Computed values

Compound	Space group	System	Method	Remark	Result
V3Ru2	C2/m	-	DFT (PBEsol)	-	average DOS within approximately ±0.4 eV of the Fermi level 0.936 states/eV per atom; shear modulus (VRH average) 123.2 GPa; polycrystalline Young's modulus (Hill) 319.6 GPa; max. Γ phonon freq. (computed cell) 304.1 cm⁻¹; Voigt-Reuss-Hill Poisson ratio ν$_{VRH}$ 0.297; longitudinal sound speed in the polycrystalline material 6.866 km/s
Chevrel-phase Mo6US8	-	+1% biaxial strain in the (10-10) plane	SOGGA11	-	average DOS within approximately ±0.4 eV of the Fermi level 0.479 states/eV per atom; spin polarization near E$_{F}$ 74.26 %; highest spin magnetic moment among all atomic sites 2.110 μ_B
Pt$_{5}$Hf$_{3}$	Pbam	on the lattice of Hf3Rh5	vdW-DF-cx	doubtful: the average over energy may be far from the value at the Fermi level itself, and can even change the other way	average DOS within approximately ±0.4 eV of the Fermi level 0.557 states/eV per atom
Pd$_{18}$Ta$_{2}$InCd$_{3}$	I4mm	-	DFT (PBEsol)	-	average DOS within approximately ±0.4 eV of the Fermi level 0.661 states/eV per atom